Computed values

formula; symmetry; theory; result
Lu2Dy3Te7; C2/m; r2SCAN; "mean surface energy of the equilibrium shape 0.44 J/m²; share of the equilibrium shape on its main form of face 57 %; flatness of the equilibrium shape 1.073; elongation of the equilibrium shape 1.03; sphericity of the equilibrium shape 0.85; formation energy of a 5 nm particle -1.455 eV per atom"
ordered Ga0.5Al0.5As0.5P0.5; R3m; an optimally tuned hybrid (PBE-based); "tuned share of exact exchange at short range 30.4 %; spread of the Wannier function that it's tuned on 2.93 Å²"